We ran r²SCAN-L on Au4 Ni1 Y1 in F4̄3m, No. 216 and found that its N(E) within ~0.2 eV of EF is 0.701 states/eV per atom. When hcp lanthanum metal in P6₃/mmc, No. 194 is calculated with DFT (PBEsol) (remark: doubtful), the N(E) within ~0.2 eV of EF is 1.845 states/eV per atom. We ran DFT (LDA) on Ti4Ni5Ga in P4/mmm and found that its N(E) within ~0.2 eV of EF is 1.232 states/eV per atom. We ran r²SCAN+rVV10 on Mn6SiGeC2 in I-42m and found that its N(E) within ~0.2 eV of EF is 0.430 states/eV per atom, its electron spin polarization in an energy window around EF is -15.33 % and its largest atomic spin magnetic moment is 3.106 μ_B. When Fe1 Rh1 Ti4 in P4/mmm, No. 123 (-0.5% uniaxial strain along [110]) is calculated with DFT (LDA), the N(E) within ~0.2 eV of EF is 0.868 states/eV per atom. We ran AM05 on Ga1 La2 Te1 in P4/mmm, No. 123 and found that its N(E) within ~0.2 eV of EF is 0.732 states/eV per atom, its average Fermi velocity is 3.681 10⁵ m/s and its ΔE (vs. Cmcm phase) is 72.45 meV per atom. We ran r²SCAN+rVV10 on Ge2 Se6 Te1 in C2/m, No. 12 (on the lattice of Sn2TeSe6) and found that its N(E) within ~0.2 eV of EF is 0.098 states/eV per atom. When Hf1 S2 Se2 Sn1 in C2/m, No. 12 is calculated with DFT (LDA), the N(E) within ~0.2 eV of EF is 0.227 states/eV per atom. We ran DFT (r2SCAN) on Au1 Cu1 Ga2 La1 in P4/nmm, No. 129 (+0.5% biaxial strain in the (001) plane) and found that its N(E) within ~0.2 eV of EF is 0.535 states/eV per atom and its mean in-plane stress σ∥ (positive = tensile) is 0.634 GPa. We ran DFT (r2SCAN) on Co3 Mo1 Ru3 Ta1 in P4̄m2, No. 115 and found that its N(E) within ~0.2 eV of EF is 0.842 states/eV per atom. We ran r²SCAN+rVV10 on Al8 W1 in I4/mmm, No. 139 (+2% biaxial strain in the (001) plane) and found that its N(E) within ~0.2 eV of EF is 0.445 states/eV per atom, its strain-induced change in total energy is 6.435 meV per atom and its mean in-plane stress σ∥ (positive = tensile) is 2.913 GPa. We ran DFT (r2SCAN) on Hg5 S3 Se1 Te1 in R3m, No. 160 (on the lattice of Pb5S3SeTe) (remark: doubtful) and found that its N(E) within ~0.2 eV of EF is 0.099 states/eV per atom.